With DFT-LDA, we obtain for the Th2GaN2 (1 0 2) surface (space group P4/nmm) a workfunction of 3.40 eV.
With r2SCAN meta-GGA, we obtain for the (0001) surface of Rb2Sc6S9 (space group P-31m) a workfunction of 2.23 eV.
Calculations on the Mn2C (21-31) surface (space group P-31m) with r2SCAN meta-GGA yield a workfunction of 3.97 eV.
With r2SCAN meta-GGA, we obtain for the (2-1-12) surface of Ta2Ge3Si (space group P3112) a workfunction of 4.37 eV.
With r2SCAN meta-GGA, we obtain for the Ni2Fe5Nb4Si (2 0 1) surface (space group C2/m) a workfunction of 4.05 eV.
With r2SCAN meta-GGA, we obtain for the (211) surface of B2 YRh (space group Pm-3m) a workfunction of 3.20 eV.
Calculations on the Rh2LuB2 (1 0 3) surface (space group I4/mmm) with r2SCAN meta-GGA yield a workfunction of 4.10 eV.
Calculations on the PdRhP (1 1 2) surface (space group Pnma) with r2SCAN meta-GGA yield a workfunction of 4.94 eV.
With r2SCAN meta-GGA, we obtain for the PdBaGe (1 1 0) surface (space group P2_13) a workfunction of 2.29 eV.
Calculations on the WScB3 (1 1 1) surface (space group Cmcm) with r2SCAN meta-GGA yield a workfunction of 4.05 eV.
With r2SCAN meta-GGA, we obtain for the AlRh3 (1 1 2) surface (space group I4/mmm) a workfunction of 4.86 eV.
With r2SCAN+rVV10, we obtain for the Ir2CsB2 (0 0 1) surface (space group I4/mmm) a workfunction of 1.57 eV.
Calculations on the SnHf2N MAX phase (10-11) surface with r2SCAN meta-GGA yield a workfunction of 3.71 eV.
With r2SCAN meta-GGA, we obtain for the ZrMgAs2 (10-10) surface (space group P-3m1) a workfunction of 5.06 eV.
Calculations on the Zr5Pt2N4 (01-13) surface (space group P-3m1) with r2SCAN meta-GGA yield a workfunction of 3.01 eV.
With r2SCAN meta-GGA, we obtain for the (001) surface of NbMoAs2S4 (space group P21/c) a workfunction of 6.23 eV.